r2SCAN gives HfZrNb2W2 [Pmma] a computed energy gap of 0.0 eV.
PBE predicts that LiInSe2 (lithium indium diselenide) [Pna2_1] has an average volume per atom of 27 Å3/atom.